Computed values

TiNb3S8 (space group R3m, No. 160); r²SCAN (remark: doubtful: it includes the strain energy of another functional's geometry); energy of formation: -1.25 eV per atom